Zn2ZrTiO6 (R3) / DFT-r2SCAN (remark: without LO-TO splitting) / highest zone-center phonon frequency: 756 cm-1
MoNi5 (Cmmm) / EAM (force field) (remark: without LO-TO splitting) / highest zone-center phonon frequency: 310 cm-1
Pd$_3$Zn (Pm$\bar{3}$m), ε$_{biax}$ = +1.5% in the (001) plane / DFT-PBEsol (remark: without LO-TO splitting) / highest zone-center phonon frequency: 230 cm-1
CdHe$_2$HfF$_6$ (Fm$\bar{3}$m), with the lattice vectors of CdHe$_2$TiF$_6$ / DFT-HSE06 (remark: without LO-TO splitting) / highest zone-center phonon frequency: 739 cm-1
KYSe$_2$ (R$\bar{3}$m) / PET-OMat-S (machine-learned potential) (remark: without LO-TO splitting) / highest zone-center phonon frequency: 205 cm-1
In2Al2P3Sb (Pmm2) / GFN1-xTB (tight binding) (remark: without LO-TO splitting) / highest zone-center phonon frequency: 415 cm-1
ordered Si$_{0.2}$Ge$_{0.8}$ (R3m) / DFT-r2SCAN (remark: without LO-TO splitting) / highest zone-center phonon frequency: 405 cm-1
CaPtPb$_2$O$_6$ (Cmmm) / DFT-PBEsol (remark: without LO-TO splitting) / highest zone-center phonon frequency: 598 cm-1
TiSn$_3$S$_4$Se$_4$ (P3m1) / rVV10 (remark: without LO-TO splitting) / highest zone-center phonon frequency: 319 cm-1
Mn$_3$Co (Pm$\bar{3}$m) / DFT (LDA) (remark: doubtful; without LO-TO splitting) / highest zone-center phonon frequency: 234 cm-1
K$_3$HF$_2$ (Immm) / DFT-r2SCAN (remark: without LO-TO splitting) / highest zone-center phonon frequency: 691 cm-1
Ti$_{10}$CdIn (C2/m), -2% uniaxial deformation along [100] / DFT-PBEsol (remark: without LO-TO splitting) / highest zone-center phonon frequency: 261 cm-1
BaGeAs2O8 (C2/m), -2% biaxial strain in the (001) plane / DFT-r2SCAN (remark: without LO-TO splitting) / highest zone-center phonon frequency: 949 cm-1
BaIn$_2$Sb (P4mm) / DFT-HSE06 (remark: without LO-TO splitting) / highest zone-center phonon frequency: 133 cm-1
In2Al4P3As3 (P3m1), +2% biaxial strain in the (0001) plane / DFT-HSE06 (remark: without LO-TO splitting) / highest zone-center phonon frequency: 457 cm-1
Al3As2Sb (P3m1), at 2 GPa / DFT-r2SCAN (remark: without LO-TO splitting) / highest zone-center phonon frequency: 393 cm-1